Simulation summary

SG4 gives GaAl4N5 in Imm2 (+0.5% [100] uniaxial strain) a total energy per atom referenced to zero strain of 0.229 meV atom⁻¹ and a uniaxial stress σ (positive in tension) of 1.479 GPa. GGA-PBEsol gives Ga2Al5As2Sb5 in R3m (+2.4% [0001] uniaxial strain) a total energy per atom referenced to zero strain of 4.810 meV atom⁻¹ and a uniaxial stress σ (positive in tension) of 2.370 GPa. GGA-PBEsol predicts that zincblende zinc telluride (under +1.5% shear between [001] and [110]) has a total energy per atom referenced to zero strain of 0.623 meV atom⁻¹ and a shear stress of 0.484 GPa. GGA-PBEsol gives yttrium orthovanadate in I4_1/amd (biaxially strained by -3% in the (001) plane) a total energy per atom referenced to zero strain of 20.30 meV atom⁻¹ and a mean in-plane stress (negative in compression) of -8.729 GPa. r²SCAN gives InAlSb2 in P3m1 (+3% biaxial strain in the (11-20) plane) a total energy per atom referenced to zero strain of 17.81 meV atom⁻¹ and a mean in-plane stress (negative in compression) of 2.865 GPa. r²SCAN+D3(BJ)-ATM+SOC predicts that silver tetrachloroaurate in C2/c (biaxially strained by +1% in the (001) plane) has a total energy per atom referenced to zero strain of 0.232 meV atom⁻¹ and a mean in-plane stress (negative in compression) of 0.143 GPa. r²SCAN predicts that Ga3AlPN3 in Pm (-1.6% uniaxial strain along [100]) has a total energy per atom referenced to zero strain of 3.112 meV atom⁻¹ and a uniaxial stress σ (positive in tension) of -4.746 GPa. BEEF-vdW predicts that InGaBi2S2 in Cm (under +3.38% shear between [001] and [010]) has a total energy per atom referenced to zero strain of 1.643 meV atom⁻¹ and a shear stress of 0.486 GPa. CHGNet 0.3.0 (machine-learned potential) predicts that Fe2Al3Ga in C2 (+1% biaxial strain in the (001) plane) has a total energy per atom referenced to zero strain of 1.686 meV atom⁻¹ and a mean in-plane stress (negative in compression) of 1.841 GPa. r²SCAN gives zinc aluminum selenide in P-42m (+0.75% [110] uniaxial strain) a total energy per atom referenced to zero strain of 0.381 meV atom⁻¹ and a uniaxial stress σ (positive in tension) of 0.677 GPa. GGA-PBEsol gives InAlN2 in R3m (+1.6% biaxial strain in the (10-10) plane) a total energy per atom referenced to zero strain of 6.182 meV atom⁻¹ and a mean in-plane stress (negative in compression) of 4.814 GPa. GGA-PBEsol predicts that In5AlAs3Bi3 in P3m1 (-3% uniaxial strain along [11-20], other dimensions held) has a total energy per atom referenced to zero strain of 6.610 meV atom⁻¹ and a uniaxial stress σ (positive in tension) of -2.106 GPa. Stillinger-Weber (force field) gives CdHgZn2S4 in R3m (-4.5% [11-20] uniaxial strain) a total energy per atom referenced to zero strain of 12.01 meV atom⁻¹ and a uniaxial stress σ (positive in tension) of -3.267 GPa. GGA-PBEsol gives AgAlSiS4 in I-4 (biaxially strained by +0.5% in the (001) plane) a total energy per atom referenced to zero strain of 0.119 meV atom⁻¹ and a mean in-plane stress (negative in compression) of 0.178 GPa. rVV10 predicts that BP in P-6m2 (-3% uniaxial strain along [1-100]) has a total energy per atom referenced to zero strain of 17.61 meV atom⁻¹ and a uniaxial stress σ (positive in tension) of -11.39 GPa. r²SCAN+D3(BJ) gives 3R-gallium selenide (-0.8% [11-20] uniaxial strain) a total energy per atom referenced to zero strain of 0.472 meV atom⁻¹ and a uniaxial stress σ (positive in tension) of -0.779 GPa.